crystal  symmetry  system  theory  remark  result
4H-carborundum  -  point defect Li_Si (site 1 of 2), 1 in every 16 substituted  DFT (LDA)  doubtful: the moment doesn't fit the electron count, so bands are partly filled on this k-mesh  net spin moment of the cell 1.437 μB; largest spin moment on one atom 0.164 μB
CsRbK2Cl4  P2/m  neutral Cl vacancy (next to 1 Cs, 3 K and 2 Rb), 32-atom cell  DFT-r2SCAN  -  net spin moment of the cell 1 μB; largest spin moment on one atom 0.028 μB
L10 CuAu  P4/mmm, no. 123  point defect Cr_Au, 1 in every 16 substituted  DFT-r2SCAN  doubtful  net spin moment of the cell 4.315 μB
monoclinic In2MnS2Se2  C2, no. 5  neutral point defect V_S, cell size N_atoms = 35  DFT-PBEsol  -  net spin moment of the cell 25 μB; largest spin moment on one atom 4.114 μB
indium(III) antimonide (InSb)  -  point defect W_In, 1 in every 16 substituted  TASK  doubtful: the moment doesn't fit the electron count, so bands are partly filled on this k-mesh  net spin moment of the cell 1.25 μB; largest spin moment on one atom 1.039 μB
trigonal tungsten chromium nitride W5Cr3N8  P3m1, no. 156  point defect Ti_Cr (site 1 of 3), 16.7% Ti substitution  HISS  -  net spin moment of the cell 10.38 μB; largest spin moment on one atom 2.161 μB
CuPN2  I-42d  Sn substituting for P, 1 in 10  r²SCAN+D3(BJ)-ATM  -  net spin moment of the cell 1 μB; largest spin moment on one atom 0.107 μB
rhombohedral magnesium zinc sulfide MgZn6S7  R3m, no. 160  neutral point defect V_Zn (site 4 of 6), cell size N_atoms = 42  DFT-r2SCAN  doubtful: the moment doesn't fit the electron count, so bands are partly filled on this k-mesh  net spin moment of the cell 1.75 μB; largest spin moment on one atom 0.264 μB
AlNaP2Se6  -  neutral point defect V_Al in a sheet, cell size N_atoms = 40  TM  -  net spin moment of the cell 3 μB; largest spin moment on one atom 0.222 μB
tetragonal SrTiO3  I4/mcm  Rh substituting for Sr, 1 in 8  r²SCAN+D3(BJ)-ATM  -  net spin moment of the cell 3 μB; largest spin moment on one atom 2.276 μB
CoSb2O3Br2  -  point defect F_O (site 2 of 2) in a sheet, 1 in every 12 substituted  DFT-PBEsol  not the ground state  net spin moment of the cell 11 μB; largest spin moment on one atom 2.315 μB
monoclinic Sn2Ge2AsO7  Cm, no. 8  far configuration  optB86b-vdW  doubtful: the moment doesn't fit the electron count, so bands are partly filled on this k-mesh  net spin moment of the cell 1.879 μB; largest spin moment on one atom 0.393 μB